Task: estimate the PBE0-D3(BJ)//ωB97X-D3(BJ) result for the gas-phase dissociation iPr-amd → (CH3)2CHNCNCH(CH3)2 + CH3 (parent molecule: the neutral radical of the N,N'-diisopropylacetamidinato ligand) (remark: not checked against measurements).
Answer: 0 K bond dissociation energy 1.12 eV

Task: estimate the harmonic transition-state theory on RPBE//rev-vdW-DF2 result for the elementary step SiI3N(C(CH3)(NCH3))(CH3)* → SiI2N(C(CH3)(NCH3))(CH3)* + I* on CoSi(100) with mixed Co/Si termination (remark: the saddle is mainly another motion than the bond's breaking).
Answer: log10 of the reverse rate coefficient in s⁻¹ per surface site at 300 °C, for unit coverages of the reacting species -3.5 and reactive sticking coefficient at 300 °C (log10) -12.7

Task: estimate the RPBE + transition-state theory with r²SCAN vibrations result for titanium disilicide (TiSi2) [Fddd] (0.2 at.% Ti-rich, lattice parameters ordered a < b < c) (remark: the same calculation in r2SCAN missed its lab check on diffusion in compounds; leaves out a mechanism that could be faster; a lower path may exist).
Answer: activation energy for net-transport (non-tracer) diffusion of Ti along the c axis at 300 °C 3.18 eV, log10 of the mass-transport (non-tracer) diffusion coefficient of Ti along the c axis in cm²/s at 100 °C -44.4, log10 of the mass-transport (non-tracer) diffusion coefficient of Ti along the c axis in cm²/s at 300 °C -29.4 and log10 of the mass-transport (non-tracer) diffusion coefficient of Ti along the c axis in cm²/s at 400 °C -25.3

Task: estimate the ωB97M(2)//PBE0-D3(BJ) result for the gas-phase reaction IrCp(CO)(NH3) → IrCp(NH3) + CO (remark: not checked against measurements).
Answer: BDE_298 286.0 kJ mol⁻¹

Q: What does HSE06 + Boltzmann transport with a constant relaxation time give for ScAlGe [Cmcm] (relaxed using the r2SCAN functional, a the shortest axis and b the longest) (remark: the same calculation in r2SCAN missed its lab check on Hall coefficients for a constant mean free path; a component's sign depends on the scattering that is assumed)?
A: The ordinary Hall coefficient for B ∥ a and ω_cτ ≪ 1 at 295 K (R_H < 0 for electrons) is -0.265 ×10⁻¹⁰ m³/C, the low-field Hall coefficient R_0 for H ∥ b at T = 295 K is -3.08 ×10⁻¹⁰ m³/C, the low-field ordinary Hall coefficient R_H at 295 K for B ∥ c is 6.14 ×10⁻¹⁰ m³/C and the low-field ordinary Hall constant at 295 K, averaged over field directions (positive if hole-like) is 0.931 ×10⁻¹⁰ m³/C.

Q: What does optB88-vdW//rev-vdW-DF2 give for AlF adsorbed on the Rh(211) surface (remark: the same calculation in rev-vdW-DF2 missed its lab check on binding energies)?
A: The ΔG of adsorption at 200 °C and a pressure of 10 Pa, harmonic adsorbate model is -2.57 eV, the ΔG of adsorption at 300 °C and a pressure of 10 Pa, harmonic adsorbate model is -2.34 eV and the ΔG of adsorption at 400 °C and a pressure of 10 Pa, harmonic adsorbate model is -2.10 eV.

Task: estimate the rev-vdW-DF2 result for H atom transfer from adsorbed SiHCl to the Si-terminated Mo3Si(110) surface, leaving SiCl* (remark: not checked against measurements).
Answer: ΔE of reaction with adsorbates at infinite separation 0.21 eV

Q: What does r²SCAN+rVV10 give for ZrCl4 on an otherwise clean Ru(0001) surface (not dissociated, surface concentration 0.99E14 cm-2)?
A: The length of the shortest adsorbate-to-surface Cl-Ru bond is 2.53 Å, the length of the shortest adsorbate-to-surface Zr-Ru bond is 2.36 Å and the largest change in zirconium-chlorine bond length on adsorption is 0.251 Å.

Q: What does HSE06//r²SCAN+rVV10 give for the removal of one surface atom as InF3(g) on HF-adsorbed a-InGaZnO4 (6.0 HF/nm², initially bare surface) (simulation cell with a 1.16 nm² cross-section parallel to the surface) (remark: not checked against measurements; a rebuilt layer, which a real surface needn't reach; an upper bound; one patch of a glass that a learned potential made)?
A: The ΔE_removal at the most favorable site found, with any ligands drawn from the surface is 3.83 eV.

Q: What does r²SCAN+rVV10 give for wurtzite AlN with B on 8.33% of the cation sites, with the dopants filling whole columns along c (stress-free, Al44B4N48 cell)?
A: The √(C_33^D/ρ) is 11.25 km/s.

Q: What does PBEsol on r²SCAN+rVV10 geometries give for an unsupported (101) nanosheet comprising 4 cationic layers of orthorhombic Pca21-Hf0.5Zr0.5O2 ([001] polar axis, Hf and Zr on alternating atomic planes, adsorption of 3 H2O per face plus transfer of 1 H⁺ from the positive to the negative face in each 37 Å² cell) (remark: not checked against measurements)?
A: The E_surf (mean of both faces, relative to the crystal and free H2O at 0 K) is -0.18 J m-2, the relative energy (references: bulk monoclinic P21/c and free H2O, 0 K) is -46.9 meV per cation, the E(parent bulk) − E(monoclinic P21/c bulk) is 55.2 meV per cation and the reaction energy per cell of the bare film taking up H2O (negative when exothermic) is -8.655 eV.

Q: What does HSE give for a C dangling bond (backed by three Si, a C adatom over a second-layer C) near the interface of SiO2 on the polar faces of 4H-SiC (model 2) (0.4 Å from interface 1 on the amorphous SiO2 side, Si-face (0001) 4H-SiC/SiO2 interface) (remark: one site in one model)?
A: The total spin magnetic moment (q = -1) is 0.00 μB, the nearest-neighbour distance of the C atom (C–Si), q = -1 is 2.016 Å and the IAO charge on the carbon atom (q = -1) is -0.95 e.

Q: What does B2GP-PLYP-D3(BJ)//ωB97X-D3(BJ) give for the gas-phase dissociative ionization e⁻ + AlMe2(CH2Ph) → AlMe2⁺ + CH2Ph + 2 e⁻ (remark: not checked against measurements; spin-contaminated)?
A: The thermodynamic energy threshold E_thr at 0 K is 9.26 eV.

Q: What does ωB97M-V//ωB97X-D3(BJ) give for the gas-phase reaction SiCl2(PH3)⁻ (weakly bound complex) → SiCl(PH3)⁻ + Cl (remark: not checked against measurements; a ground state's spin is unsure)?
A: The reaction energy for dissociation at 0 K is 4.40 eV.

Task: estimate the LAK + Boltzmann transport with a constant mean free path result for LiHg3 [P63/mmc] (after r2SCAN structural relaxation) (remark: the same calculation in r2SCAN missed its lab check).
Answer: single-band carrier concentration at 295 K from the absolute value of the mean R_H 3.53 ×10²² cm⁻³ and ratio of Hall mobility to mean free path (in nm) at 295 K 1.28 cm² V⁻¹ s⁻¹

Task: estimate the ωB97M-V//ωB97X-D3(BJ) result for the gas-phase dissociative ionization e⁻ + Sc(OMe)2 → Sc(OMe) + OCH3⁺ (rearranged) + 2 e⁻ (remark: not checked against measurements).
Answer: thermodynamic energy threshold E_thr at 0 K 11.65 eV

Task: estimate the PBE0-D3(BJ)//ωB97X-D3(BJ) result for the gas-phase dissociative electron attachment e⁻ + HfCl4(NHMe2) → HfCl3(NHMe2) + Cl⁻ (remark: not checked against measurements).
Answer: thermodynamic energy threshold E_thr at 0 K 1.54 eV

Task: estimate the PBEsol ΔSCF on r²SCAN+rVV10 geometries result for a C atom (in C2H6GaO3; bonded to 2 H, O and Ga) of the adsorbed product of the step O-GaMe2* + O3 → O-GaMe(CH2-OOOH)* (earlier: GaMe3 binds at O-H and loses Me as CH4) on α-cristobalite SiO2(101) with 4.9 single silanols per nm² (coverage 0.61 per nm²) (remark: not checked against measurements; the product may have lower forms).
Answer: shift in carbon 1s binding energy from that of carbon bonded to 3 H and Ga in trimethylgallium vapour 1.12 eV

Q: What does r²SCAN give for a Zn atom (neighbours O at 1.91, 1.92, 1.95 and 1.98 Å; nearest metal Zn at 2.81 Å; 2.4 Å from the defect) at interstitial H (charge +1; as a hydroxyl; nearest metals Zn at 2.4 Å, In at 2.5 Å, Ga at 2.5 Å, Ga at 2.5 Å and Zn at 2.6 Å) in amorphous InGaZnO_x (In/Ga/Zn molar ratio 2/1/2) (remark: not checked against measurements; a learned potential made the glass; without the cell's charged background, about 0.2 eV higher per unit of positive charge; with the core hole its sign may differ)?
A: The Zn 1s BE shift (initial state only) vs. mean Zn BE of the defect-free film is 0.10 eV and the initial-state ΔBE(Zn 1s) vs. the same atom without the defect is 0.30 eV.

Q: What does r²SCAN give for a free-standing wire, 1.35 nm across and running along [001], of copper dialuminide (CuAl2) [I4/mcm] (48-atom Al32Cu16 repeat unit)?
A: The fraction of bulk bonds broken in the ideal cut (bond cutoff 3.06 Å) is 17 % and the proportion of under-coordinated atoms in the unrelaxed, as-cut geometry is 58 %.

Task: estimate the optB88-vdW on rev-vdW-DF2 geometries result for an ordered monolayer of the carboxylic acid C3H6O2 (R-COOH → RCOO* + ½ H2, R = ethyl) on pristine (100) facet of Cu (packing density 3.94 molecules/nm², 1 per supercell) (remark: this kind of calculation missed its lab check; such changes were mostly too negative; noisy by about 0.05 eV).
Answer: overlayer-induced change in work function ΔW -1.04 eV

Q: What does r²SCAN on HSE06 geometries give for a Zn vacancy defect next to an Al-on-Zn substitution (Vac(Zn)–Al(Zn)) in zinc(II) oxide (ZnO) (charge 0, spin 1/2, about C1 symmetry, nucleus: O with 4 Zn at 1.96 to 1.99 Å, 3.0 Å from the atom with the most spin)?
A: The quadrupolar coupling constant χ of oxygen-17 is -0.64 MHz and the site spin magnetisation (Voronoi-cell integration) is 0.043 electrons.

Q: What does transition-state theory on r²SCAN+rVV10 give for the reaction N-H* + MoCl5 → N-MoCl4* + HCl at a full inhibitor layer of 1,2,4-triazole (bound by triazole + NH2* → C2H2N3* + NH3; 3.4 per nm²), less one molecule per cell, on a-Si3N4 slab terminated by NH2 (4.3 nm⁻²) and NH (4.3 nm⁻²) (A = 1.16 nm², P = 10 Pa) (remark: not checked against measurements; an unconfirmed saddle; its edge-sharing tetrahedra may be unusually reactive; one patch of a glass that a learned potential made; the slab has a lower form; with estimated vibrations)?
A: The log₁₀ of the net reaction rate per surface site (s⁻¹) at 250 °C, side reactions ignored is -1.6, the log₁₀ of the net reaction rate per surface site (s⁻¹) at 400 °C, side reactions ignored is -0.5 and the log₁₀ of the net reaction rate per surface site (s⁻¹) at 550 °C, side reactions ignored is -0.5.

Task: estimate the r²SCAN with HSE06 band edges result for a B-on-Ca substitution (B(Ca)) in α-calcium difluoride (using elemental reference phases for the atomic chemical potentials) (remark: not checked against measurements).
Answer: defect formation energy with E_F halfway between the VBM and CBM 5.66 eV and energetically most favorable charge state, Fermi level halfway between VBM and CBM 1 e

Q: What does r²SCAN+rVV10 give for a 2-atom Rh cluster on bare cubic TaN(100), distorted (lowest form found, unreacted with the surface) (remark: this method missed its lab check; the slab's magnetism may be an artefact; a soft, vacancy-free slab, unlike the real crystal)?
A: The energy released per atom when isolated adatoms aggregate into the cluster (positive if exothermic) is 0.15 eV, the dissociation energy for loss of one atom as an isolated adatom is 0.31 eV, the energy per atom above the bulk-metal reference is 1.15 eV and the E_b/n relative to isolated gas-phase atoms (positive = bound) is 4.63 eV.

Task: estimate the ωB97X-D3(BJ) result for gaseous NbF5(OH2)⁻ (doublet, anion of: aquapentafluoroniobium).
Answer: max. bond angle F-Nb-O 165 degrees

Task: estimate the B2GP-PLYP-D3(BJ)//ωB97X-D3(BJ) result for the gas-phase dissociative electron attachment e⁻ + guan → CH3CHNC(N(CH3)2)NCH(CH3)2⁻ + CH3 (parent molecule: the neutral radical of the N,N'-diisopropyl-2-dimethylamidoguanidinato ligand) (remark: not checked against measurements).
Answer: thermodynamic energy threshold E_thr at 0 K 0.87 eV

Q: What does RPBE on rescaled r²SCAN geometries give for a freestanding 0.39 nm thick membrane with (001) surface orientation, made of moly disilicide (MoSi2) [I4/mmm] (slab of 3 atomic planes cleaved to leave Si 1.29 Å above the underlying Mo plane on each face, conduction along [110] at 300 K) (remark: not checked against measurements; the relaxation wasn't fully converged; functionals differ widely on its moments)?
A: The ballistic-limit G/W is 7.46 G₀/nm, the ballistic Landauer conductance per cross-sectional area G/A is 1.47 ×10¹⁵ S/m², the ballistic conductance per unit area relative to bulk is 12.7, the conductivity ratio σ/σ_bulk assuming equal, constant relaxation times is 11.9 and the majority-spin ballistic conductance fraction G_maj/(G_maj + G_min) is 51 %.

Q: What does transition-state theory on rev-vdW-DF2//r²SCAN+rVV10 give for the reaction GeH3* → GeH* + H2(g) (elimination from an adsorbed fragment; the group's H leaves with one of its own H atoms) at the two atoms of one dimer (Ge-GeH3 and Ge-H) on otherwise H-covered Ge(001)-2×1 (2.56 nm² cell) (remark: not checked against measurements; a higher saddle may lie on the way; the surface rearranged as it relaxed)?
A: The log10 of the rate constant in s⁻¹ at 300 °C is 0.1, the log10 of the rate constant in s⁻¹ at 400 °C is 2.1 and the log10 of the rate constant in s⁻¹ at 500 °C is 3.5.

Q: What does RPBE//rev-vdW-DF2 give for the reaction Mo((CH3)3CN)2(N(CH3)2)2(g) + 4 O2(g) → Mo(s) + 2 CH3C(CH2)CH3(g) + 4 CO2(g) + 7 H2(g) + 2 N2(g) (remark: this method missed its lab check, putting depositions too far uphill)?
A: The reaction energy from total electronic energies is -13.23 eV, the Δ_rG at 200 °C, p_i = 1 bar for every gas is -20.96 eV, the Δ_rG at 300 °C, p_i = 1 bar for every gas is -22.26 eV and the Δ_rG at 400 °C, p_i = 1 bar for every gas is -23.57 eV.

Task: estimate the HSE result for single hydrogen atom at an oxygen vacancy site in amorphous In-Ga-Zn oxide, cation ratio In:Ga:Zn = 1:1:2 (4-site average, local environment 2 Ga + 1 Zn) (remark: a learned potential made the glass; not checked against measurements).
Answer: H incorporation energy per atom in the vacancy, referenced to H2 gas, charge 0 when empty and +1 when filled, Fermi level at the CBM (negative is favorable) -0.22 eV

Q: What does PBE0-D3(BJ)//ωB97X-D3(BJ) give for the gas-phase dissociative ionization e⁻ + SiMe2(NH2) → SiMe(NH2) + CH3⁺ + 2 e⁻ (remark: not checked against measurements)?
A: The thermodynamic energy threshold E_thr at 0 K is 12.20 eV.